Calculated properties

binary-encounter-Bethe (BEB) theory on G0W0 levels//ωB97X-D3(BJ) run on gaseous (CF3)2CO, name: hexafluoroacetone (remark: not checked against measurements) finished: rate coefficient for ionization by electron impact (Maxwell–Boltzmann distribution, k_BT_e = 2 eV) = 3e-17 m³/s, rate coefficient for ionization by electron impact (Maxwell–Boltzmann distribution, k_BT_e = 3 eV) = 4.6e-16 m³/s, rate coefficient for ionization by electron impact (Maxwell–Boltzmann distribution, k_BT_e = 5 eV) = 5.4e-15 m³/s, rate coefficient for ionization by electron impact (Maxwell–Boltzmann distribution, k_BT_e = 10 eV) = 4.6e-14 m³/s
PBE0-D3(BJ) on r2SCAN+rVV10 geometries run on Al2SiO5 in non-crystalline form, reaction Al-O + NH3 → Al-NH2 + H-O of one molecule with one Al-O bond, mean over 2 typical bonds (remark: the same calculation in r2SCAN+rVV10 missed its lab check on reaction energies; a learned potential made the glass; the search is unsure in glasses with a metal; at some sites the attacked bond doesn't fully break) finished: ΔE_r with respect to the isolated gas molecule and the empty glass host (exothermic if < 0) = 1.84 eV
r2SCAN with HSE06 band edges run on ordered Ga0.875Al0.125As (F-43m, cubic), substitutional Sn on the As site, an ordered alloy, on the 16e site with 4 Ga neighbours at a mean 2.46 Å, in the growth that favours it most, with chemical potentials relative to the elements of 0 eV for Sn and -0.9 eV for As (remark: not checked against measurements) finished: charge-state 0 formation energy (E_F at the VB maximum) = 1.28 eV, charge-state -1 formation energy (E_F at the VB maximum) = 1.57 eV, defect formation energy with E_F halfway between the VBM and CBM = 0.83 eV
LAK on r2SCAN geometries run on amorphous In-Zn oxide (In:Zn = 1:3), O atom (bonded to 4 In; 3.05 Å from the defect) at an O vacancy (charge 0; the missing O was bonded to 2 In and 2 Zn; nearest metals Zn at 1.8 Å, In at 2.2 Å, In at 2.2 Å, Zn at 2.4 Å and Zn at 3.1 Å) (remark: such values missed their lab check; a learned potential made the glass; it may ionize in a larger cell) finished: C_Q(¹⁷O) = 1.95 MHz
DD-r2SCAN run on wurtzite AlN (P63mc), C on N's site next to Zn on Al's site, in its lowest form at each charge (remark: the spin is unsure; not checked against measurements) finished: relaxation volume in charge state 0 = 7.1 Å^3, biaxial strain coefficient of the formation energy, (001) plane, tensile strain positive, charge state q = 0 = -235 meV/%, slope of defect formation energy vs. axial tensile strain, uniaxial stress in the [100] direction, q = 0 = -84 meV/%
r2SCAN meta-GGA run on Ta2N (P-31m, trigonal), substitutional In on the Ta site (remark: not checked against measurements) finished: solution energy of In relative to bulk In and bulk Ta = 3.24 eV
HSE06+D3(BJ)//r2SCAN+rVV10 run on Co_2 cluster on the clean m-ZrO2(-111) surface, lowest form found, unreacted with the surface (remark: the same calculation in r2SCAN+rVV10 missed its lab check) finished: cohesive energy per atom of the adsorbed cluster, including its bonding to the surface, vs. free atoms (positive = bound) = 2.14 eV
HSE06 hybrid DFT run on hydrogen interstitial (H_i) in amorphous Ga-Sn oxide with Ga:Sn = 1:1, mean over sites (remark: a learned potential made the glass; not checked against measurements) finished: lowest barrier for a single proton hop to another O in the +1 charge state = 0.67 eV
DFT (PBEsol) run on amorphous InGaZnO4 with 6.9 OH per nm², band of the bend of OH bonded to Al and In (the higher in wavenumber of 2 such; one mode per cell) at the reacting site before the step O-H* + O-AlCl2* → (O)2AlCl* + HCl (earlier: AlCl3 monomer binds at O-H and loses Cl as HCl), 1.2 nm² cell (remark: not checked against measurements; one small patch, and a learned potential made the glass; other bonds also changed, which the equation doesn't show; rough, from few k-points) finished: sum of the two in-plane components of the infrared intensity per cell = 68 km/mol
r2SCAN+rVV10 run on a single Mo adatom on Cu(111) with W in a quarter of its top layer (remark: not checked against measurements; the search for paths was incomplete; the adatom is metastable, as it's lower once it enters or rearranges the surface; it may sink or react before it hops; functionals disagree on its spin; the added element's arrangement is assumed) finished: lowest hopping diffusion barrier = 0.579 eV
HSE06 on r2SCAN geometries run on amorphous oxide with a metal composition of In:Ga:Zn = 2:3:1, O atom (neighbours Ga at 1.89 Å (which has 5 O), Zn at 2.11 Å (4 O), In at 2.11 Å (4 O), Zn at 2.13 Å (4 O); 3.5 Å from the defect) at an O vacancy holding one H (charge 0; as H on metal; the missing O was bonded to 1 In, 1 Ga and 1 Zn; nearest metals Ga at 1.9 Å, Zn at 2.0 Å, In at 2.1 Å, In at 3.2 Å and In at 3.2 Å) (remark: a learned potential made the glass; it may ionize in a larger cell; this form is never the stable one in HSE06) finished: atomic s spin population ρ_s in the PAW sphere = 0.005 electrons, atomic p spin population (PAW sphere) = 0.048 electrons
PBEsol ΔSCF on HSE06 geometries run on nitrided SiO2/4H-SiC (polar faces), Si atom (bonded to 1 H at 1.74 Å and 4 C at 1.90 to 1.98 Å; bonded to the added H; 3.2 Å into the 4H-SiC from the interface at the Si face (0001) of 4H-SiC) at interstitial H (charge -1; 2.5 Å into the 4H-SiC from the interface at the Si face (0001) of 4H-SiC) in a stack (remark: atoms' shifts narrowly missed their lab check; one small model of the interface; the frozen core made Si's shifts 12% too large in test molecules) finished: ΔE_B(Si 2p) relative to the mean E_B inside the 4H-SiC without the defect = -0.44 eV, initial-state part of ΔE_B(Si 2p) w.r.t. the mean E_B of interior sites in 4H-SiC with the defect absent = -0.37 eV, Si 2p binding energy shift due to final-state effects, relative to the average inside the 4H-SiC with the defect absent = -0.07 eV
DFT-LDA run on Ruddlesden-Popper-type Ba5Ti4O13, stress-free, space group Fmm2, the ideal Ruddlesden-Popper cell's axes a ≤ b (remark: the same calculation in PBEsol on the r2SCAN+rVV10 structure missed its lab check) finished: optical relative permittivity parallel to a = 5.94, electronic dielectric constant ε_∞ along b = 5.94, ε_∞ along c = 5.90
harmonic transition-state theory on r2SCAN+rVV10//rev-vdW-DF2 run on acac ligand detachment from Mo(acac)3* to give Mo(acac)2* + acac* on Mo(110) with Si preadsorbed at 11.4 × 10¹⁴ atoms/cm², 1.75 nm² cell, acac: acetylacetonate (remark: the same calculation in rev-vdW-DF2 missed its lab check on clean surfaces' barriers; the barrier may be far too high, as the path may not begin at the reactant's lowest pose; the path may rise further; only an estimate, as no saddle converged; may be too fast, as any rise to the separated fragments isn't counted) finished: log10 of the forward rate coefficient in s⁻¹ at 200 °C = -3.0, log10 of the forward rate coefficient in s⁻¹ at 300 °C = -0.1, log10 of the forward rate coefficient in s⁻¹ at 400 °C = 1.9, log10 of the reaction probability per gas-surface collision at 300 °C = -4.1
rev-vdW-DF2 run on cyclo[CH(SiH2)CHCHCHCH] adsorbed on Si-terminated HfSi(210) (axes b < c < a) finished: net adsorbate charge (Bader partitioning of the electron density) = -1.43 e, ΔΦ upon adsorption (1 adsorbate per 1.07 nm²) = -0.28 eV, largest harmonic frequency of the adsorbed species = 3101 1/cm
r2SCAN + defect scattering theory run on NiSi (Pnma, orthorhombic), single additional P atom, having taken the site of one Si, which it pushed off (remark: not checked against measurements; less reliable, as a host atom has left its site; another form has nearly the same energy) finished: direction-averaged residual resistivity per atomic percent in the dilute limit = 32.4 μΩ cm per at.%, a-axis residual resistivity per atomic percent in the dilute limit = 23.6 μΩ cm per at.%, specific residual resistivity along the b axis (dilute limit) = 31.9 μΩ cm per at.%, out-of-plane (c-axis) residual resistivity per at.%, dilute limit = 41.8 μΩ cm per at.%
RPBE//rev-vdW-DF2 run on reaction NiCp2(g) + 10 HCOOH(g) → Ni(s) + 20 CO(g) + 15 H2(g) (remark: this method missed its lab check, putting depositions too far uphill) finished: ΔE_elec of reaction = 19.06 eV, free energy change of the reaction at 200 °C, 1 bar of each gas = -0.78 eV, free energy change of the reaction at 300 °C, 1 bar of each gas = -4.10 eV, free energy change of the reaction at 400 °C, 1 bar of each gas = -7.43 eV
RPBE//rev-vdW-DF2 run on CH3(ads) on NbSi2(10-12) (Si-term., 3.9 N(CH3)2/nm² preadsorbed), 1.53 nm² cell (remark: the same calculation in rev-vdW-DF2 missed its lab check on clean surfaces) finished: E_ads (negative if bound) = -1.36 eV, change in adsorption energy relative to the clean surface (positive = weaker binding) = 0.67 eV
RPBE ΔSCF on r2SCAN+rVV10 geometries run on uncovered (111) face of rhodium, surface Rh atom (bonded to 9 Rh, and to 2 C of the adsorbate; 0.2 Å above the adsorbate-free surface's top heavy atom) beside reacted Cr(CO)6 (split into C4CrO4 (on Rh) and 2 × CO (on Rh)), coverage 1.01 per nm² (remark: its lab check passed, but had no case like this; other products may be lower) finished: BE(Rh 3d5/2) relative to the Fermi edge with single-line experimental calibration = 306.87 eV, Rh 3d5/2 binding energy shift relative to the substrate peak = -0.35 eV
r2SCAN meta-GGA run on MgF2 (P42/mnm, tetragonal), rutile-type structure, in shear on (001) along [010], other stresses relaxed finished: length of the most stretched Mg–F bond at 35% shear strain = 2.113 Å
RPBE + harmonic transition-state theory on rescaled r2SCAN geometries and vibrations run on IrO2 (P42/mnm, tetragonal), interstitial B diffusion, in the fastest direction, along [001] (remark: not checked against measurements; most of the impurity would be trapped at vacancies, so a measured diffusivity would be lower) finished: log10 of the diffusion coefficient in m²/s at 100 °C = -24.9, log10 of the diffusion coefficient in m²/s at 400 °C = -16.5, log10 of the diffusion coefficient in m²/s at 800 °C = -12.6, diffusion activation energy Q (from the slope of the Arrhenius plot at 400 °C) = 1.40 eV, log10 D_0 (D_0 in m²/s, T = 400 °C) = -6.0
HSE06 ΔSCF on r2SCAN+rVV10 geometries run on pristine β-Ga2O3(010), C atom (in C3H9Si; bonded to 3 H and Si; one of 3 alike) of reacted SiHMe3 (split into C3H9Si (on O) and H (on Ga)), coverage 0.73 per nm² (remark: not checked against measurements; the surface is metastable, as it has a lower form; other products may be lower) finished: core-level C 1s binding-energy shift (relative to C bonded to 3 H and Si in gaseous SiHMe3) = -0.15 eV
r2SCAN + one-dimensional multiphonon theory with HSE06 coupling run on GaN, In–Zn defect pair (In_Ga–Zn_Ga), net spin 1 μB at charge 0 and 0 μB at charge -1 (remark: from an extrapolated curve; such values missed their lab check badly, and real capture can be far faster) finished: σ_p (direct multiphonon, 300 K, q = -1) = 9.7e-15 cm²
optB88-vdW//rev-vdW-DF2 run on H2O* → OH* + H* on Ru(0001) at a DMPD precoverage of 1.3 nm⁻², 1.59 nm² cell, dmpd: 2,4-dimethylpentadienyl (remark: the same calculation in rev-vdW-DF2 missed its lab check on clean surfaces' barriers; any barrier to entering the layer is left out) finished: apparent activation energy relative to the gas-phase reactant = 0.17 eV